Formula	System	Functional	Result
gaseous TaH4⁻	triplet, anion of: tantalum tetrahydride	ωB97X-D3(BJ)	Ta-H distance (center to ligand) 1.851 Å; smallest H-Ta-H angle 109 degrees; largest H-Ta-H angle 110 degrees
gas-phase ligand exchange between TaF5 and AlH(CH3)2 to form TaHF4 and Al(CH3)2F	-	ωB97X-D3(BJ)	Ta-H distance (new bond in the first product) 1.75 Å; Ta-H Mayer bond order (new bond in the first product) 0.98; Hirshfeld charge on the Ta in the first product 0.94 e; Al-F distance (new bond in the second product) 1.67 Å; Al-F Mayer bond order (new bond in the second product) 1.06; Hirshfeld charge on the Al in the second product 0.65 e
gaseous TaHF4	name: tetrafluorohydridotantalum	ωB97X-D3(BJ)	Ta-H distance 1.744 Å; shortest Ta-F distance (center to ligand) 1.853 Å; longest Ta-F distance (center to ligand) 1.875 Å; smallest F-Ta-F angle 93 degrees; largest F-Ta-F angle 168 degrees; smallest F-Ta-H angle 84 degrees